one-shot HSE06 on r²SCAN+rVV10 orbitals and geometries gives a polar o-phase (Pca21) HfO₂ (001) film with 6 layers of metal ions and vacuum on both sides (polar axis c, at +1.5% biaxial strain, bare, faces named by its polarization as cut) (remark: not checked against measurements; the film left that phase as it relaxed, and what it became depends on the search; the k-mesh can miss a band edge) an ionization potential of the positively poled surface of 8.05 eV, an ionisation potential at the negatively polarised face of 8.05 eV, an electron affinity (positive polarization face) of 2.65 eV, an EA (negative polar face) of 2.65 eV and a theoretical VBM–CBM gap (counting any surface states) of 5.40 eV.

one-shot HSE06 on r²SCAN+rVV10 orbitals and geometries predicts that a vacuum-separated Hf₀.₅Zr₀.₅O₂ (010) slab containing 6 cation layers and constructed from the monoclinic structure (space group P21/c) (Hf and Zr in alternate planes, with 2 NH3 taken up on each face per 27 Å² cell) (remark: not checked against measurements; sensitive to the arrangement of H; the k-mesh can miss a band edge) has an ionisation energy I measured to the upper of the slab's two vacuum levels of 5.32 eV, an IE (lower-E_vac face) of 5.25 eV, an electron affinity of the surface with the higher vacuum level of 0.69 eV, an EA (lower-vacuum-level face) of 0.62 eV and a theoretical VBM–CBM gap (counting any surface states) of 4.63 eV.